{"compound": "Sr6ThO8", "space_group": "Cmmm", "method": "r²SCAN", "crystallographic density D_x [g/cm³]": 5.35, "signed distance to the hull of all other phases (positive above) [meV per atom]": 82, "E_coh [eV per atom]": 5.77}
{"compound": "CaLaCd2", "space_group": "Fm-3m", "method": "r²SCAN", "crystallographic density D_x [g/cm³]": 5.76, "signed distance to the hull of all other phases (positive above) [meV per atom]": -43, "E_coh [eV per atom]": 2.46, "density of states at the Fermi level [per eV per atom]": 0.74}
{"compound": "NdLiO2", "space_group": "#119", "method": "r²SCAN", "crystallographic density D_x [g/cm³]": 6.12}
{"compound": "Co9Fe8Th2", "space_group": "#166", "method": "r²SCAN", "crystallographic density D_x [g/cm³]": 9.34, "signed distance to the hull of all other phases (positive above) [meV per atom]": 135, "E_coh [eV per atom]": 4.90, "density of states at the Fermi level [per eV per atom]": 0.94}
{"compound": "Mo6Os2Rb2O27", "space_group": "#147", "method": "r2SCAN+U", "crystallographic density D_x [g/cm³]": 3.77, "signed distance to the hull of all other phases (positive above) [meV per atom]": 17}
{"compound": "MoNa2Cl4", "space_group": "#123", "method": "r2SCAN+rVV10", "crystallographic density D_x [g/cm³]": 2.89, "signed distance to the hull of all other phases (positive above) [meV per atom]": 112, "E_coh [eV per atom]": 3.56}
{"compound": "CuAu3", "space_group": "Pm-3m", "system": "no spin", "method": "r²SCAN", "crystallographic density D_x [g/cm³]": 16.86, "E_coh [eV per atom]": 3.56, "density of states at the Fermi level [per eV per atom]": 0.302}
{"compound": "Mo2FeLiO8", "space_group": "#12", "method": "r2SCAN+U", "crystallographic density D_x [g/cm³]": 4.05}
{"compound": "Sr2CoFeO6", "space_group": "P42/mnm", "method": "r2SCAN+U", "crystallographic density D_x [g/cm³]": 5.62, "signed distance to the hull of all other phases (positive above) [meV per atom]": 33, "density of states at the Fermi level [per eV per atom]": 0.17}
{"compound": "SnAuU", "space_group": "#187", "method": "r²SCAN", "crystallographic density D_x [g/cm³]": 12.61, "signed distance to the hull of all other phases (positive above) [meV per atom]": -21, "E_coh [eV per atom]": 4.47, "density of states at the Fermi level [per eV per atom]": 0.49}
{"compound": "MgGeB2O6", "space_group": "#163", "method": "r²SCAN", "crystallographic density D_x [g/cm³]": 4.06, "signed distance to the hull of all other phases (positive above) [meV per atom]": 19, "E_coh [eV per atom]": 5.96}
{"compound": "TaOF3", "space_group": "Immm", "method": "r2SCAN+rVV10", "crystallographic density D_x [g/cm³]": 6.72, "signed distance to the hull of all other phases (positive above) [meV per atom]": 105, "E_coh [eV per atom]": 6.11}
{"compound": "VHgO3", "space_group": "#2", "method": "r2SCAN+rVV10", "crystallographic density D_x [g/cm³]": 7.09, "signed distance to the hull of all other phases (positive above) [meV per atom]": -22, "E_coh [eV per atom]": 4.76}
{"compound": "Na3CuMn2S4", "space_group": "I-42m", "method": "GGA-PBE", "crystallographic density D_x [g/cm³]": 2.71, "signed distance to the hull of all other phases (positive above) [meV per atom]": 113, "E_coh [eV per atom]": 3.41}
{"compound": "PtOsYbB2", "space_group": "#15", "method": "r²SCAN", "crystallographic density D_x [g/cm³]": 13.03, "signed distance to the hull of all other phases (positive above) [meV per atom]": 58, "E_coh [eV per atom]": 6.27, "density of states at the Fermi level [per eV per atom]": 0.43}
{"compound": "LiY2FeO6", "space_group": "P21/c", "method": "GGA-PBE", "crystallographic density D_x [g/cm³]": 5.17, "signed distance to the hull of all other phases (positive above) [meV per atom]": -38, "E_coh [eV per atom]": 5.90}
{"compound": "Ir2CaO4", "space_group": "#10", "method": "r2SCAN+rVV10", "crystallographic density D_x [g/cm³]": 9.39, "E_coh [eV per atom]": 5.50}
{"compound": "Lu2CO", "space_group": "#166", "method": "r²SCAN", "crystallographic density D_x [g/cm³]": 11.17, "E_coh [eV per atom]": 6.75, "density of states at the Fermi level [per eV per atom]": 0.034}
{"compound": "lithium manganese(III) oxide", "space_group": "#5", "method": "r²SCAN", "crystallographic density D_x [g/cm³]": 4.37, "signed distance to the hull of all other phases (positive above) [meV per atom]": 36, "E_coh [eV per atom]": 4.78, "observed": "LiMnO2 (orthorhombic, Pmmn): density 4.2 g/cm³"}
{"compound": "BeZrP", "space_group": "#194", "system": "nonmagnetic calculation", "method": "r²SCAN", "crystallographic density D_x [g/cm³]": 5.30, "E_coh [eV per atom]": 5.18, "density of states at the Fermi level [per eV per atom]": 0.47}
{"compound": "LiRbSi2O5", "space_group": "#18", "method": "r²SCAN", "crystallographic density D_x [g/cm³]": 3.02, "signed distance to the hull of all other phases (positive above) [meV per atom]": 10, "E_coh [eV per atom]": 5.67}
{"compound": "ZnScLiP2", "space_group": "#156", "method": "r²SCAN", "crystallographic density D_x [g/cm³]": 3.55, "signed distance to the hull of all other phases (positive above) [meV per atom]": 54, "E_coh [eV per atom]": 3.79}
{"compound": "MnO", "space_group": "I-4m2", "method": "r2SCAN+U", "crystallographic density D_x [g/cm³]": 4.46, "signed distance to the hull of all other phases (positive above) [meV per atom]": -59, "observed": "MnO (manganosite, Fm-3m): density 5.4 g/cm³"}
{"compound": "Pb2Mg6Si", "space_group": "#71", "method": "r²SCAN", "crystallographic density D_x [g/cm³]": 4.40, "signed distance to the hull of all other phases (positive above) [meV per atom]": 13, "E_coh [eV per atom]": 2.46}
{"compound": "WFeCsO5", "space_group": "#144", "method": "r2SCAN+rVV10", "crystallographic density D_x [g/cm³]": 4.86, "signed distance to the hull of all other phases (positive above) [meV per atom]": 111, "E_coh [eV per atom]": 5.64}
{"compound": "VMnK2F6", "space_group": "#148", "method": "r2SCAN+rVV10", "crystallographic density D_x [g/cm³]": 3.54, "signed distance to the hull of all other phases (positive above) [meV per atom]": 1, "E_coh [eV per atom]": 4.63}
{"compound": "platinum disulfide", "space_group": "#14", "method": "r2SCAN+D4", "crystallographic density D_x [g/cm³]": 7.22, "observed": "PtS2 (hexagonal, P-3m1): density 7.85 g/cm³ (298 K)"}
{"compound": "Ba2NI", "space_group": "#166", "method": "GGA-PBE", "crystallographic density D_x [g/cm³]": 5.35, "signed distance to the hull of all other phases (positive above) [meV per atom]": -73, "E_coh [eV per atom]": 3.63}
{"compound": "InCoF3", "space_group": "#221", "method": "r2SCAN+U", "crystallographic density D_x [g/cm³]": 5.43, "signed distance to the hull of all other phases (positive above) [meV per atom]": 158}
{"compound": "Fe4MgKAs4", "space_group": "#123", "method": "r²SCAN", "crystallographic density D_x [g/cm³]": 5.11, "E_coh [eV per atom]": 3.50, "density of states at the Fermi level [per eV per atom]": 0.19}
{"compound": "ZrRb3F7", "space_group": "#127", "method": "r²SCAN", "crystallographic density D_x [g/cm³]": 3.84, "signed distance to the hull of all other phases (positive above) [meV per atom]": 32, "E_coh [eV per atom]": 4.79}
{"compound": "Tl2C15F2", "space_group": "#1", "method": "r2SCAN+rVV10", "crystallographic density D_x [g/cm³]": 4.63, "signed distance to the hull of all other phases (positive above) [meV per atom]": 29, "E_coh [eV per atom]": 6.80}